First-principles data

[r2SCAN meta-GGA] Co10Mn4TaGe5 [R-3m, no. 166]: calculated energy gap = 0.00 eV
[r2SCAN+rVV10] FeOI [Pmmn, no. 59]: max. atomic moment = 3.65 μB, spontaneous magnetization = 0.00 T, energy of the lowest non-ferromagnetic order relative to the ferromagnetic state = -162 meV per magnetic atom
[r2SCAN meta-GGA] OsLuB4 [Cmmm, no. 65], no spin: formation energy per atom = -0.63 eV/atom
[a test of r2SCAN's magnetic order (no splitting calculated)] KMnH3 [P63/mmc]: HSE06 mean altermagnetic band splitting = 0.000 eV
[r2SCAN meta-GGA] Ni4CoAs2 [Pnnm, no. 58]: formation energy per atom = -0.06 eV/atom
[r2SCAN+U] TcWAg2O6 [P2_1/c, no. 14]: calculated direct band gap = 0.59 eV
[r2SCAN meta-GGA] RuReVP [I-4, no. 82] (remark: the magnetic order is undecided): max. atomic moment = 0.29 μB, spontaneous magnetization = 0.00 T, magnitude of the spin polarization at the Fermi level = 0.0 %, energy of the lowest non-ferromagnetic order relative to the ferromagnetic state = -2 meV per magnetic atom
[r2SCAN meta-GGA] Pb2K2Si2O9 [Cmcm, no. 63]: calculated energy gap = 1.95 eV
[r2SCAN+D4] Bi2Se3 [C2/m, no. 12]: calculated energy gap = 0.68 eV; vs measured: Bi2Se3 (tetradymite, R-3m): band gap = 0.27 eV (298 K)
[r2SCAN+rVV10] rock salt PbTe [Fm-3m, no. 225]: lowest zone-center optical phonon frequency = 35 cm⁻¹, wavenumber of the highest vibrational mode at the Brillouin zone center with TO–LO splitting = 119 cm⁻¹
[r2SCAN meta-GGA] AlOF [Pmmn, no. 59]: formation energy per atom = -3.49 eV/atom
[r2SCAN+U] Mo2GdSrO6 [P2_1, no. 4]: formation energy per atom = -2.76 eV/atom
[r2SCAN meta-GGA] Os2YGe2 [I4/mmm, no. 139]: average volume per atom = 17.7 Å3/atom
[a fit to the RPA's screening (on r2SCAN's bands)] AlLi3S3 [C2, no. 5]: range-separation parameter = 1.21 Å⁻¹
[r2SCAN meta-GGA] Th4C2Cl5 [Immm, no. 71]: calculated density = 7.38 g/cm3, formation energy with respect to competing phases = 151 meV atom⁻¹, atomization energy per atom = 5.74 eV/atom, total density of states (TDOS) at EF = 0.54 per eV per atom
[r2SCAN meta-GGA] NbY2NaO6 [P2_1/c, no. 14]: formation energy per atom = -3.29 eV/atom
[DFT (PBE)] MnBeO3 [R-3c, no. 167]: calculated density = 4.42 g/cm3, formation energy with respect to competing phases = 133 meV atom⁻¹, atomization energy per atom = 5.37 eV/atom
[DFT (PBE)] VCrLiF6 [R3, no. 146]: calculated energy gap = 0.35 eV
[r2SCAN+U] Sr3MnTiO7 [I4mm]: formation energy per atom = -3.03 eV/atom
[r2SCAN+U+rVV10] FeTlBr3 [Pnma, no. 62]: calculated density = 6.03 g/cm3, formation energy with respect to competing phases = -22 meV atom⁻¹
[HSE06 hybrid DFT] ZnSiSb2 [I-42d]: calculated energy gap = 1.15 eV
[vdW-DF3-opt2] Na3Cd2Cl7 [R-3m]: average volume per atom = 25.9 Å3/atom
[r2SCAN meta-GGA] Cu2CaSi2 [I4/mmm, no. 139]: calculated density = 4.62 g/cm3, formation energy with respect to competing phases = -35 meV atom⁻¹, atomization energy per atom = 4.27 eV/atom, total density of states (TDOS) at EF = 0.29 per eV per atom
[HSE06 hybrid DFT] Th2SrI6 [C2/m, no. 12]: calculated energy gap = 0.82 eV